Calculated properties

Crystal & Symmetry & System & Theory & Remark & Result \\
\hline
an O vacancy with added S near the interface of Si4O5N2 on Si(001) & - & 0.3 Å into the amorphous Si4O5N2 from interface 1 & DFT-r2SCAN & one site in one model; not checked against measurements & binding energy with respect to atomic S (positive = exothermic binding), q = 0 → 0 3.94 eV; S detachment energy to a free atom (electron chemical potential at the Si valence band top, positive if bound) 3.94 eV; binding energy referenced to a single S atom in vacuum (Fermi level midway between the Si VBM and CBM, positive for exothermic binding) 3.94 eV; S detachment energy to a free atom (electron chemical potential at the Si conduction band bottom, positive if bound) 3.94 eV \\
layer of F atoms adsorbed on the W(110) surface & - & θ_F = 10.5 atoms/nm² & rev-vdW-DF2 & this method missed its lab check on pure metals & E$_{ads}$ per F atom vs. gas-phase HF − ½ H$_2$, negative when exothermic -1.26 eV \\
4H-SiC & P63mc & Mg on Si's site next to P on C's site, 4H polytype, charge 0, spin 1/2, on the quasi-cubic site of C and the quasi-cubic site of Si, about Cs symmetry, nucleus: C with 4 Si at 1.88 to 1.90 Å, 2.83 Å from the atom with the most spin, mean of 2 alike & DFT-HSE06 & - & isotropic ¹³C hyperfine coupling constant 12.2 MHz; ¹³C anisotropic hyperfine parameter b (A∥ = a + 2b) 6.77 MHz; net unpaired spin inside the atomic Voronoi polyhedron 0.059 electrons; l = 0 projected spin population in the atom's PAW sphere 0.003 electrons; PAW-sphere p spin population of the atom 0.036 electrons \\
a shorted capacitor of polar (Pca21) Hf0.5Zr0.5O2 (001) between W(110) electrodes & - & 8 cation planes thick, ordered alloy, bcc W strained to fit the film, single domain, polarization counted from cubic fluorite, with Ge in place of all the outermost cations at its top interface, polarized toward the top interface & LDA on r2SCAN+rVV10 geometries & the same calculation in HSE06 missed its lab check; an interface reacted & electron SBH at the interface on the tail side of the polarization vector 1.18 eV; Φ$_n$ (P pointing toward the interface) 1.17 eV; p-type Schottky barrier with polarisation pointing away from the interface 2.80 eV; hole Schottky barrier height with polarization pointing toward the interface 2.81 eV \\
Al(CH3)2F adsorbed on Al-terminated NiAl(100) & - & - & detailed balance with unit sticking on RPBE//rev-vdW-DF2 & the same calculation in rev-vdW-DF2 missed its lab check on binding energies; some starts fell apart, so it may be short-lived & common logarithm of the desorption rate coefficient k$_{des}$ in s⁻¹ at 200 °C 5.4; common logarithm of the desorption rate coefficient k$_{des}$ in s⁻¹ at 300 °C 7.4; common logarithm of the desorption rate coefficient k$_{des}$ in s⁻¹ at 400 °C 8.8 \\
monoclinic HfO$_2$ & - & Hg substitutional on Hf, charge -1, spin 1/2, about C1 symmetry, nucleus: Hg with 6 O at 2.12 to 2.40 Å, part of the defect, 2.21 Å from the atom with the most spin & DFT-HSE06 & the isotropic part lacks core polarization & ¹⁹⁹Hg principal hyperfine constant A$_1$ (smallest in magnitude) -1608 MHz; ¹⁹⁹Hg hyperfine tensor eigenvalue of intermediate absolute value -1676 MHz; largest principal ¹⁹⁹Hg hyperfine interaction constant by absolute value -1991 MHz \\
perovskite SrTiO$_3$:Ca,Zr (6 Ca_Sr + 6 Zr_Ti per 8 f.u.) & - & single stress-free SQS, space group P1, pseudocubic axes a ≤ b ≤ c, single-domain response at 0 K and constant strain & r2SCAN+rVV10 with PBEsol's Born charges and ε∞ & this method missed its lab check; the perovskite cell's tilts and polarity may come from its cation order; the cell is polar, so this may be a frozen ferroelectric's response; omits the quantum motion that keeps real SrTiO3 non-polar & static relative permittivity ε$_r$ (lowest principal value) 29.9; middle principal value of the diagonalised static permittivity tensor 43.0; largest eigenvalue of the static dielectric tensor 65.9 \\
amorphous In-Ga-Zn oxide (In:Ga:Zn = 4:2:3) & - & metal atom (of those within 4 Å) whose 1s level changes most at interstitial H (charge +1) & r2SCAN ΔSCF & not checked against measurements; a learned potential made the glass; some sites aren't minima in HSE06; some sites include a lasting rearrangement of the glass & 1-sigma scatter of the In 3d core-electron binding energy shift (ΔCEBE) across 10 sites where the atom concerned is indium 0.30 eV \\
amorphous In-Zn oxide (In:Zn = 1:2) & - & O atom (bonded to 2 In and 2 Zn; 3.28 Å from the defect) at an O vacancy (charge 0; the missing O was bonded to 2 In and 1 Zn; nearest metals In at 1.6 Å, Zn at 1.6 Å, In at 2.1 Å, Zn at 2.9 Å and Zn at 3.2 Å) & LAK on r2SCAN geometries & such values missed their lab check; a learned potential made the glass & ¹⁷O quadrupole coupling C_Q (eQV_zz/h) -2.97 MHz \\
MgZn$_7$Se$_8$ & F$\bar{4}$3m, No. 216 & Rh substitutional on Mg, chemically ordered alloy & r2SCAN with HSE06 band edges & such peaks were too low in GaN & emission peak energy for radiative electron capture in charge state +1 1.66 eV \\
Pd2In & Pnma & - & PBEsol + Boltzmann transport & the same calculation in r2SCAN missed its lab check & a-axis electron mean free path at 295 K, ρλ/ρ$_{ph}$ 9.34 nm; phonon-limited electron mean free path at 295 K along the b axis, calculated as ρλ divided by the phonon-limited resistivity 10.7 nm; electron mean free path in the c direction at 295 K, as the ρλ product over the electron-phonon resistivity 13.7 nm; λ$_e$ along a (current-weighted, T = 295 K) 11.1 nm; current-weighted electron mean free path along the b axis at 295 K 12.5 nm; electron mean free path along [001], weighted by contribution to the current, at 295 K 16.0 nm \\
gas-phase ligand exchange AlH(CH3)2 + Al(N(CH3)2)3 → AlH(N(CH3)2)(CH3) + Al(N(CH3)2)2(CH3) & - & - & ωB97M-V//ωB97X-D3(BJ) & not checked against measurements & H(products) − H(reactants) at 298 K -19.4 kJ mol⁻¹; Gibbs free energy of reaction at 100 °C and 1 bar -23.7 kJ mol⁻¹; Gibbs free energy of reaction at 200 °C and 1 bar -25.2 kJ mol⁻¹; Gibbs free energy of reaction at 300 °C and 1 bar -26.8 kJ mol⁻¹; Gibbs free energy of reaction at 400 °C and 1 bar -28.4 kJ mol⁻¹ \\
amorphous InGaZnO_x (In/Ga/Zn molar ratio 1/1/2) & - & Ga atom (neighbours O at 1.82, 1.83 and 1.84 Å; nearest metal Zn at 2.82 Å; 1.81 Å from the defect) with the most spin in its sphere at an O vacancy with one H 3.4 Å away (charge 0; as H on metal; the missing O was bonded to 1 Ga and 3 Zn; the metals nearest to the vacant site are Zn at 1.8 Å, Ga at 1.8 Å, Zn at 2.9 Å, Zn at 3.4 Å and Zn at 3.4 Å) & LAK on r2SCAN geometries & not checked against measurements; a learned potential made the glass; the isotropic part lacks core polarization; this form is never the stable one in HSE06 & isotropic average Tr(A)/3 of the ⁶⁹Ga hyperfine tensor 919 MHz; smallest-magnitude principal component of the ⁶⁹Ga HFC tensor 858 MHz; intermediate-magnitude principal value of the ⁶⁹Ga hyperfine tensor 860 MHz; principal ⁶⁹Ga HFCC (largest in magnitude) 1039 MHz \\
gaseous TeO2Br & - & name: bromodioxotellurium & G0W0@ωB97X-D3(BJ)//ωB97X-D3(BJ) & not checked against measurements & binding energy of occupied level 1, counted from the highest, with levels of like energy grouped 11.0 eV; binding energy of occupied level 2, counted from the highest, with levels of like energy grouped 11.0 eV; binding energy of occupied level 3, counted from the highest, with levels of like energy grouped 11.4 eV; binding energy of occupied level 4, counted from the highest, with levels of like energy grouped 11.6 eV; binding energy of occupied level 5, counted from the highest, with levels of like energy grouped 11.8 eV; binding energy of occupied level 6, counted from the highest, with levels of like energy grouped 12.0 eV \\
perovskite-type SrZrO$_3$ co-doped on the Zr sublattice with 1 Al and 1 Ta per 8 formula units & - & lowest-energy arrangement among those sampled, no residual stress, space group P$\bar{1}$, pseudocubic axes a ≤ b ≤ c, single domain, 0 K, constant-strain conditions & DFT (LDA) & not checked against measurements & ΔD/(ε$_0$ ΔE) along c between E = ±1 MV/cm 48.5; induced polarisation along the c axis at 1 MV/cm 4.20 μC cm⁻²; energy stored per unit volume in a 1 MV/cm field parallel to c 2.09 J/cm³ \\
the gas-phase protolysis Hf(CH3O)4 + PH3 → Hf(CH3O)3(PH2) + CH3OH & - & - & transition-state theory with Eckart tunneling on r2SCAN-D4//ωB97X-D3(BJ) & the same calculation in ωB97M-V missed its lab check on rates & log10 k at 100 °C (high-pressure limit, k in cm³ molecule⁻¹ s⁻¹) -25.7; log10 k at 200 °C (high-pressure limit, k in cm³ molecule⁻¹ s⁻¹) -23.0; log10 k at 300 °C (high-pressure limit, k in cm³ molecule⁻¹ s⁻¹) -21.1; log10 k at 400 °C (high-pressure limit, k in cm³ molecule⁻¹ s⁻¹) -19.7 \\
beta-Ga2O3 & C2/m & N on O's site next to Zn on Ga's site, charge +2, spin 1, on the Ga site with 4 O at a mean 1.84 Å and the O site with 3 Ga at a mean 1.91 Å, about C1 symmetry, nucleus: Ga with 5 O at 1.89 to 2.05 Å, 3.05 Å from the atom with the most spin & PBEsol on HSE06 geometries & the ground state is unsure & nuclear quadrupole coupling constant (NQCC) of gallium-69 26.6 MHz; net unpaired spin inside the atomic Voronoi polyhedron 0.011 electrons \\
organosilicate glass (SiCOH) with CH2 as a quarter of its bridges (modelled as Si32C16O48H32) & - & reaction Si-O + CH3OH → Si-OCH3 + H-O of one molecule with one Si-O bond, at one 1.62 Å bond picked as typical, with the attacked Si bonded to 4 O, and the leaving O to 2 Si at an angle of 128° to the bond & PBE0-D3(BJ) on r2SCAN+rVV10 geometries & the same calculation in r2SCAN+rVV10 missed its lab check on reaction energies; the glass is a bond-switching model & reaction energy ΔE referenced to the isolated molecule and the bare glass, negative if favorable 1.19 eV \\
Ir(111)-(2×2)-O (θ = 1/4, fcc sites) & - & O atom (bonded to H and C; donating an H bond to O) of intact adsorbed EtCOOH, adsorbate coverage of 0.98 per nm² & RPBE ΔSCF on r2SCAN+rVV10 geometries & its lab check passed, but had no case like this; at best metastable, as a reacted form is lower & O 1s BE (vs. E$_F$, one-point calibration to experiment) 533.12 eV \\
reaction Ru(chd)(CO)3* → Ru(chd)(CO)2* + CO* on Ru(10-15) precovered with 5.9 NH per nm² & - & 1.69 nm² cell, chd: 1,3-cyclohexadiene & optB88-vdW//rev-vdW-DF2 & the same calculation in rev-vdW-DF2 missed its lab check on clean surfaces' barriers; the layer rearranges into a higher form than its reference, and a lower one may exist; the search may have missed a lower arrangement of the layer & apparent activation barrier, referenced to the gas-phase reactant -2.53 eV \\
amorphous Al2O3 on amorphous InGa3Zn2O8 & - & O atom (bonded to 1 Al at 1.74 Å, 1 Zn at 1.97 Å and 1 In at 2.18 Å; 3.1 Å from the defect's centre; 2.0 Å into the amorphous InGa3Zn2O8 from the interface) at an O vacancy with added S (charge 0; 0.6 Å into the amorphous Al2O3 from the interface) in a stack & HSE06 ΔSCF & atoms' shifts narrowly missed their lab check; one small model of the interface; includes a wider rearrangement of the stack & ΔBE (O 1s, same atom, with defect minus without) 0.33 eV \\
sapphire (Al$_2$O$_3$) & - & Au substitutional on Al, charge 0, spin 1, about C3 symmetry, nucleus: O with 3 Al at 1.82 to 1.95 Å and 1 Au at 2.06 Å, 2.06 Å from the atom with the most spin, mean of 3 alike & PBEsol on HSE06 geometries & - & ¹⁷O A$_{iso}$ -28.6 MHz; ¹⁷O anisotropic hfi parameter (A∥ − a)/2 -13.8 MHz; ¹⁷O nuclear quadrupole coupling e²Qq/h -3.69 MHz; net unpaired spin inside the atomic Voronoi polyhedron 0.160 electrons \\
hydroxylated bixbyite In2O3(111), with 3.4 bridging OH per nm² & - & surface In atom (bonded to 5 O; 1.5 Å below the adsorbate-free surface's top heavy atom) beside the adsorbed product of the step O-GaMe2* + H2O → O-GaMe(OH)* + CH4 (earlier: GaMe3 binds at O-H and loses Me as CH4), coverage 0.56 per nm² & r2SCAN+rVV10 & the product may have lower forms & shortest In-O bond distance 2.09 Å; In-O bond length (max) 2.28 Å \\
wurtzite GaN & P6$_3$mc, No. 186 & complex formed by a Ga monovacancy and a Zn substitutional on Ga, spin magnetic moments of 2 and 3 μB in charge states 0 and -1, respectively, metastable in charge state 0 & DD-r2SCAN & the same atoms are lower as another defect; may be a broken-symmetry spin state; the spin is unsure & ε(-/0) − E$_v$ 1.39 eV; E$_c$ − ε(-/0) 2.30 eV \\
fluorine substituting for oxygen in amorphous InGaZnO$_4$ & - & O site originally coordinated by three In at 2.05, 2.06 and 2.12 Å, Fermi level at the CBM, relative to ½F$_2$ and ½O$_2$ & DFT-HSE06 & a learned potential made the glass; not checked against measurements; one site in one model & formation energy in charge state +1 -0.91 eV \\
In-Ga-O in the amorphous phase (In:Ga at. ratio 2:1) & - & O atom (bonded to 2 In and 2 Ga at 1.90 to 2.30 Å), pristine structure from quench run 4 & DFT-r2SCAN & such values missed their lab check; a learned potential made the glass & ¹⁷O quadrupole coupling C_Q (eQV_zz/h) 2.92 MHz; electric-field-gradient (EFG) asymmetry η 0.70 \\
layer of surface-bound methylcyclopentadienyl groups on (100)-oriented rhodium & - & periodic surface cell of 1.16 square nanometres & rev-vdW-DF2 & a forced packing, past saturation & work function at a coverage of 4.3 per nm² 3.92 eV; average net Bader charge on each adsorbate at 4.3 nm^-2 -0.27 e \\
clean MgO(100) & - & one impact of a neutral 15 eV Ar atom, impinging along the normal 0.1 Å from the top atom (O), path 0.09 Å from O at the top and 0.10 Å from Mg sunk 2.1 Å below the top, 0 K substrate & r2SCAN molecular dynamics & not checked against measurements; one trajectory, not a mean & final number of broken substrate bonds 0.00 \\
BaTiO$_3$ & P4mm, No. 99 & decohesion between adjacent (110) planes, tetragonal perovskite structure, a cut that shares one atomic plane's atoms between the two sides, with O outermost on both sides, reconstructed in a cell of 6.96 × 6.96 Å at 107° & r2SCAN+rVV10 on r2SCAN geometries & not checked against measurements; in r2SCAN the structure is unstable, or nearly so, even before it's strained; may depend on the slab's thickness & work of cleavage into two relaxed surfaces with the energetically most favourable structure found at the r2SCAN level 2.79 J/m² \\
diamond-cubic Ge & Fd-3m & C on Ge's site next to N on Ge's site, net spin 0 μB at charge -1 and 1 μB at charge -2, in a metastable form at charge -1 & DFT-r2SCAN & it has rearranged away from the named sites; one charge is never the lowest (negative U); depends on the cell's size; other motions may carry the capture; such barriers missed their lab check, and real ones can be far lower & Marcus barrier for valence-band hole capture by the -2 charge state 0.50 eV \\
amorphous InGaZnO_x (In/Ga/Zn molar ratio 3/2/1) & - & O atom (bonded to 1 In, 1 Ga and 1 Zn; 2.65 Å from the defect) at interstitial H (charge -1; as a hydroxyl; nearest metals Ga at 2.3 Å, In at 2.5 Å, Ga at 2.5 Å, In at 2.6 Å and In at 2.9 Å) & HSE06 on r2SCAN geometries & such values missed their lab check; a learned potential made the glass; metals trap two of the electrons, and in HSE06 such forms are almost never as stable as charge +1; includes a lasting rearrangement of the glass & ¹⁷O quadrupole coupling C_Q (eQV_zz/h) 4.30 MHz \\
first transition state in the aqueous cleavage of the Si-O bond of Si((CH2)3NH2)(OH)2-OSiH3 (a cluster model of a low-k film or a silane's monolayer) by water (helped by H3PO4) & - & 3 further explicit waters, etchant at 1 mol/L, associative path; at this point: Si-O forms and H transfer & ωB97M-V/SMD//B3LYP-D4 & - & Si-O Wiberg bond order (bond to the leaving group) 0.56; IAO atomic charge at the Si centre 1.78 e; leaving O atom charge (IAO) -1.04 e; forming-bond Si–O Wiberg index 0.44 \\